First-principles data

PbY3B (Pm-3m) was studied in PET-OMat-S (machine-learned potential), where its longitudinal sound velocity vl (polycrystalline) equals 4.602 km/s, its speed of sound (shear waves, polycrystal) equals 2.905 km/s and its θD^el equals 322.6 K. Ga3Co8Fe4Si (Pm-3m) was studied in PET-OMat-S (machine-learned potential), where its longitudinal sound velocity vl (polycrystalline) equals 6.040 km/s, its speed of sound (shear waves, polycrystal) equals 3.186 km/s and its θD^el equals 468.7 K. Cr5Ti3 (Im-3m) was studied in PET-OMat-S (machine-learned potential), where its longitudinal sound velocity vl (polycrystalline) equals 4.869 km/s, its speed of sound (shear waves, polycrystal) equals 2.296 km/s and its θD^el equals 323.0 K. MoCd6 (Fm-3m) was studied in DFT-PBEsol, where its longitudinal sound velocity vl (polycrystalline) equals 4.005 km/s, its speed of sound (shear waves, polycrystal) equals 2.143 km/s and its θD^el equals 258.6 K. Pd4Pt3Fe4Mn (Pmmm) (fixed MnFe4Pt3Ni4 cell) was studied in DFT-r2SCAN, where its longitudinal sound velocity vl (polycrystalline) equals 5.775 km/s, its speed of sound (shear waves, polycrystal) equals 2.799 km/s and its θD^el equals 401.2 K. FeIrSr (Imma) was studied in DFT-r2SCAN, where its longitudinal sound velocity vl (polycrystalline) equals 4.011 km/s, its speed of sound (shear waves, polycrystal) equals 2.027 km/s and its θD^el equals 254.4 K. Within SevenNet-l3i5 (machine-learned potential), HfFeCd4 (F-43m) (remark: not the ground state) is found to have a longitudinal sound velocity vl (polycrystalline) of 2.977 km/s, a speed of sound (shear waves, polycrystal) of 1.351 km/s and a θD^el of 166.7 K. Within DFT-PBEsol, Zn2PbCs2S4 (C2/m) is found to have a longitudinal sound velocity vl (polycrystalline) of 3.316 km/s, a speed of sound (shear waves, polycrystal) of 1.905 km/s and a θD^el of 210.6 K.